DFT results

Within DFT-r2SCAN, LaB2N3 in P2_1 is found to have a volume of 12.3 Å³ per atom. Within a learned potential, on a structure that the potential relaxed and DFT didn't, MgFeCo2 in Fm-3m is found to have a volume by a learned potential, on a structure that it relaxed and DFT didn't of 12.21 Å³ per atom, a formation energy by a learned potential, on a structure that it relaxed and DFT didn't of 0.059 eV per atom and an energy above rivals by a learned potential, on a structure that it relaxed and DFT didn't of 118 meV per atom. AlK2F5 in P4/mmm was studied in DFT-r2SCAN, where its density equals 2.59 g/cm³, its energy above competing phases equals 10 meV/atom and its cohesive energy equals 4.73 eV/atom. In experiments on AlK2F5 (AlK2F5-3, orthorhombic Pbcn), the density is 2.97 g/cm³ (single crystal, 293 K, X-ray density, single-crystal X-ray diffraction). Sr3Sc2O5Se in P4/mmm was studied in DFT-r2SCAN, where its theoretical band gap equals 3.68 eV. Within DFT-r2SCAN, BaNi2CoO6 in P312 (remark: the magnetic order is undecided) is found to have a largest atomic moment of 0.84 μB, a magnetisation of 0.09 T and a lead of parallel spins over the best other order of 1 meV per magnetic atom. Within DFT-HSE06, CuNaO in P6_3/mmc is found to have a theoretical band gap of 1.58 eV. NSF in P1 was studied in r²SCAN+rVV10, where its net magnetic moment equals 0.00 μB per atom. Within r²SCAN+U+rVV10 fit to orders, FeCl3 in Fddd (transition: Curie) is found to have a Curie-Weiss temperature by the fit to orders of 28 K. In the lab, FeCl3 (R-3) shows a Curie-Weiss temperature of -11.5 K. Within DFT-r2SCAN, SrNaBO3 in P2_1/c is found to have a density of 3.86 g/cm³, an energy above competing phases of -32 meV/atom and a cohesive energy of 5.69 eV/atom. When it is measured, the density is 3.824 g/cm³ (X-ray density, powder X-ray diffraction). Within r²SCAN+U+rVV10, FeLiK2Cl6 in I4/mcm is found to have a volume of 23.3 Å³ per atom. Within DFT-r2SCAN, Cu7K3Cs2P4 in P-3m1 is found to have a volume of 25.2 Å³ per atom. Al3Pd2La in P6/mmm was studied in DFT-r2SCAN, where its density equals 6.45 g/cm³ and its states at Fermi level equals 0.447 per eV per atom. Tl3Sb2O4F in Cm was studied in vdW-DF-cx, where its density equals 7.50 g/cm³ and its energy above competing phases equals 38 meV/atom. VTaB4 in P6/mmm was studied in DFT-r2SCAN, where its volume equals 8.4 Å³ per atom. Within DFT-r2SCAN, SnHf2Ba3O9 in P-3m1 is found to have a net magnetic moment of 0.00 μB per atom. Within DFT-r2SCAN, IrOs6 in Pnma is found to have a volume of 14.0 Å³ per atom.